Simulation summary

compound, symmetry, theory, remark, formation energy [eV/atom]
AlGe3C3N, "Pm, monoclinic", LDA, -, -0.02
VSi3C4, "Cm, monoclinic", r2SCAN+D3(BJ)-ATM, -, -0.14
HfMoS3Te, "P3m1, trigonal", mBEEF, doubtful: it includes the strain energy of another functional's geometry, -0.97
lithium tetrafluoroaurate (LiAuF4), "I4/mcm, tetragonal", SevenNet-l3i5 (machine-learned potential), -, -1.72
scandium hafnium nitride (ScHf2N3), "Immm, orthorhombic", RPA@r2SCAN, -, -1.92
zircon-type BTaO4, -, r2SCAN, -, -2.96
Pd3Sn4 intermetallic, "C2/m, monoclinic", LDA, doubtful: it includes the strain energy of another functional's geometry, -0.50
lanthanum arsenide (La4As), "Pm-3m, cubic", HSE06, -, -0.49
Ca4AsSeSCl, I-4m2, r2SCAN+D3(BJ), -, -2.22
Ba4SbCl5, "Immm, orthorhombic", LDA, doubtful: it includes the strain energy of another functional's geometry, -2.30
WV3S6Te2, "P3m1, trigonal", r2SCAN, doubtful: it includes the strain energy of another functional's geometry, -0.77
cubic double perovskite barium magnesium tungstate, -, PBEsol, -, -2.88